Within PBEsol, EuTl2 in P63/mmc is found to have a current weighted mean free path at 300 K of 11 nm and a size of the currents spin polarisation of 0.0 %.